Calculations on thermal ALD of Rh on Rh(211) from Rh(acac)3, then O3 (doses: 10 Pa for 2 s then 100 Pa for 10 s, with 5 s purges, acac: acetylacetonate) with a mean-field microkinetic model on optB88-vdW//rev-vdW-DF2 (worse than guessing on published processes) (remark: this model missed its lab check; every site acts as a step edge in the model; the model has no sink for the precursor's carbon, so any that stays limits growth; crowding rests on a rough rule; saturation is unsure, as dense layers rebuild the surface; self-limited growth) yield a net Rh GPC at 100 °C of 0.72 atoms/nm², a net Rh GPC at 200 °C of 0.86 atoms/nm², a net Rh GPC at 300 °C of 1.9 atoms/nm² and a net Rh GPC at 400 °C of 1.4 atoms/nm².